CeSb2Se6Tl2 [C2/m], 121Sb Mössbauer spectrum; r2SCAN+rVV10; Sb Mössbauer shift δ (w.r.t. InSb): -7.74 mm/s; eQV_zz(Sb): 1.10 mm/s; principal component of the electric field gradient at the antimony site: -2.52 ×10²¹ V/m²; Sb-site field-gradient asymmetry parameter: 0.04
As2Cu2O4Se2Y [C2/m]; r²SCAN; C_abs/V of a small sphere in water (400–700 nm): 7.8 μm²/μm³; C_abs/V of a small sphere in water (700–1350 nm): 2.4 μm²/μm³
C26H24CdF2N8O10 [P-1]; r2SCAN+rVV10 shifted to the HSE06 gap; long-wavelength index of refraction: 1.75; electronic dielectric constant: 3.05; real refractive index (589 nm): 1.79; long-wavelength birefringence: 0.362; Δn at 589 nm: 0.411; Abbe's number: 22
F6MoPu [C2/m]; r2SCAN+U; theoretical energy band gap: 0.95 eV
PaRb2Sm2Te6 [C2/m]; r2SCAN+rVV10; principal component of the electric field gradient at the rubidium site: -2.80 ×10²¹ V/m²; Rb-site field-gradient asymmetry parameter: 0.09; Rb quadrupolar coupling magnitude: 9.05 MHz; highest-frequency Rb NQR line: 4.53 MHz
CsKAu4P2 [I-4m2]; r2SCAN+rVV10; mean Cs Bader volume: 40.5 Å3; mean K Bader volume: 26.0 Å3; mean Au Bader volume: 33.0 Å3; mean P Bader volume: 23.3 Å3
Br6PbTlV [P312]; r2SCAN+U+rVV10; average spin moment per V atom including induced moments: 2 Bohr magnetons
PRbSe4Tl [P2_1/m]; r2SCAN+rVV10; Tl 6s PDOS at E_F (states/eV/Tl atom): 0.23; Tl 6p PDOS at E_F (states/eV/Tl atom): 0.042; P 3p PDOS at E_F (states/eV/P atom): 0.028; Se 4p PDOS at E_F (states/eV/Se atom): 0.88
Cu5Zn12Zr2 [R-3m]; r²SCAN; real part ε_1 of the complex permittivity for 633 nm light: -6.5; ε_2 at 633 nm: 15
BaNiAl6 [P4/mmm]; r²SCAN; theoretical energy band gap: 0.00 eV
ordered Hf0.5Zr0.5PtCuIn [P-4m2]; r²SCAN; mean Hf Bader volume: 13.4 Å3; mean Zr Bader volume: 13.6 Å3; mean Pt Bader volume: 23.3 Å3; mean Cu Bader volume: 14.7 Å3; mean In Bader volume: 16.9 Å3
Na2LiRhO4 [P2/m]; r2SCAN shifted to the HSE06 gap; long-wavelength index of refraction: 2.41; electronic dielectric constant: 5.83; real refractive index (589 nm): 2.85; long-wavelength birefringence: 0.724; Δn at 589 nm: 1.247; energy at which direct absorption first reaches 1 per micrometre: 2.32 eV
Ba2Se3Zn [Pnma]; r2SCAN+rVV10; elastic tensor component C44: 24.1 GPa; elastic tensor component C55: 26.0 GPa; elastic tensor component C66: 31.1 GPa
CaGaInMg [F-43m]; r²SCAN; reflectance trough wavelength: 420 nm; reflectivity at the bottom of the spectral dip: 42 %
Hf2MnZn [P4/mmm]; r²SCAN; Mn quadrupolar coupling magnitude: 18.9 MHz; highest-frequency Mn NQR line: 5.68 MHz; principal component of the electric field gradient at the zinc site: -0.19 ×10²¹ V/m²; Zn-site field-gradient asymmetry parameter: 0.00; Zn quadrupolar coupling magnitude: 0.574 MHz; highest-frequency Zn NQR line: 0.172 MHz
KAcCr2O8 [P-3m1]; r2SCAN shifted to the HSE06 gap; long-wavelength index of refraction: 1.86; electronic dielectric constant: 3.47; real refractive index (589 nm): 1.93; long-wavelength birefringence: 0.047; Δn at 589 nm: 0.044; Abbe's number: 17
C2CoSc [P4/nmm]; r²SCAN; average Sc Bader charge: 1.74 e; average Co Bader charge: 0.33 e; average C Bader charge: -1.04 e
CaH6NaY [P-6]; r2SCAN+SOC; r2SCAN+SOC band gap: 3.60 eV
BaFeO4Y [Pnma]; HSE; theoretical E_g^dir: 3.63 eV
BaCa2MoO6 [R-3]; r²SCAN; principal component of the electric field gradient at the barium site: -19.4 ×10²¹ V/m²; Ba-site field-gradient asymmetry parameter: 0.00; Ba quadrupolar coupling magnitude: 111 MHz; highest-frequency Ba NQR line: 55.4 MHz; principal component of the electric field gradient at the calcium site: 3.79 ×10²¹ V/m²; Ca-site field-gradient asymmetry parameter: 0.00
Ba2Se4Ti [P2_1/m]; r2SCAN+rVV10; CBM effective mass: 1.90 m_e
rock-salt yttrium mononitride; r²SCAN; elastic tensor component C11: 336 GPa; elastic tensor component C12: 86.5 GPa; elastic tensor component C44: 132 GPa
BaPbZn [P6_3/mmc]; r²SCAN; theoretical energy band gap: 0.00 eV
La2Rh3Sn5 [Cmc2_1]; r²SCAN; average La Bader charge: 1.43 e; average Rh Bader charge: -1.08 e; average Sn Bader charge: 0.07 e